Calculated properties

compound	symmetry	system	functional	result
monoclinic Sc5GeTe5	C2/m, No. 12	-	r²SCAN	polarised reflectance contrast ΔR at 633 nm 5 points
hexagonal AlB2	P6/mmm, No. 191	-	r²SCAN	polarised reflectance contrast ΔR at 633 nm 32 points
trigonal NbSeS	P-3m1, No. 164	-	r²SCAN+rVV10	polarised reflectance contrast ΔR at 633 nm 12 points
Cs2HgSbBr6	Fm-3m	wavelength: 633, thickness: 10	r²SCAN+rVV10	polarised reflectance contrast ΔR at 633 nm 0 points
cubic Sr3Nb4O12	Im-3m, No. 229	-	r²SCAN	polarised reflectance contrast ΔR at 633 nm 0 points; color coordinate difference a* − b* 29.5
monoclinic La3SbSe2	C2/m, No. 12	-	r²SCAN	polarised reflectance contrast ΔR at 633 nm 2 points; ⟨ε_2^inter⟩ (λ = 800–2500 nm) 4.7; spectrally averaged (700–1350 nm) volume-normalised absorption of a small nanosphere in water 21.6 μm² per μm³; spectrally averaged (400–700 nm) volume-normalised absorption of a small nanosphere in water 12.6 μm² per μm³
half-Heusler MgCuSn	-	-	r²SCAN	polarised reflectance contrast ΔR at 633 nm 0 points; ⟨ε_2^inter⟩ (λ = 800–2500 nm) 12.1; spectrally averaged (700–1350 nm) volume-normalised absorption of a small nanosphere in water 4.1 μm² per μm³; spectrally averaged (400–700 nm) volume-normalised absorption of a small nanosphere in water 18.2 μm² per μm³
rhombohedral LiBa5Nb4O15	R-3m, No. 166	-	r²SCAN	polarised reflectance contrast ΔR at 633 nm 1 points; color coordinate difference a* − b* 4.9